Task: estimate the PBEsol ΔSCF on r²SCAN+rVV10 geometries result for a surface Ge atom (bonded to 3 Ge, and to Ti of the adsorbate; 0.4 Å below the adsorbate-free surface's top heavy atom) beside intact adsorbed TiCl4 on clean Ge(100)-p(2×2) with buckled dimers (surface coverage 0.78 nm⁻²) (remark: its lab check passed, but had no case like this; a 3p hole stands in for the 3d one).
Answer: core-level Ge 3d5/2 binding energy (from the vacuum level of the adsorbate-free surface, calibrated to one measured line) 33.58 eV and core-level Ge 3d5/2 binding-energy shift (relative to the substrate's own line) -0.24 eV

Task: estimate the HSE06 ΔSCF on r²SCAN+rVV10 geometries result for a surface Ge atom (bonded to 3 Si, and to Si of the adsorbate; 0.5 Å below the adsorbate-free surface's top heavy atom) beside reacted SiCl4 (split into Cl3Si (on Ge) and Cl (on Si)) on adsorbate-free (100) surface of Si$_{0.5}$Ge$_{0.5}$ with p(2×2)-ordered tilted dimers (surface coverage 0.82 nm⁻²) (remark: its lab check passed, but had no case like this; one random arrangement of the alloy; a 3p hole stands in for the 3d one; other products may be lower).
Answer: core-level Ge 3d5/2 binding energy (from the vacuum level of the adsorbate-free surface, calibrated to one measured line) 34.18 eV and core-level Ge 3d5/2 binding-energy shift (relative to the substrate's own line) 0.24 eV